Within GFN1-xTB (tight binding), boron nitride (space group P-6m2) (-2.4% equibiaxial strain in (0001), other strain components zero) is found to have a lowest zone-center optical phonon frequency (negative if imaginary) of 11.64 1/cm.

Within DFT-PBE, CoNiSi2 (space group Pmc2_1) (pressurized to 6 GPa) is found to have a longest Ni bond length in the first coordination shell of 2.705 Å and a volumetric change of -3.127 %.

Ga5BiAl2O12 (space group R3) was studied in HSE06@PBE, where its calculated min. direct gap equals 3.875 eV.

Within PBE+U, Sr3MgNi4O8 (space group Pmmm) is found to have a calculated E_g sampled on the k-grid (possibly larger than the full-zone gap, set to 0 when less than 0.1 eV) of 0.00 eV.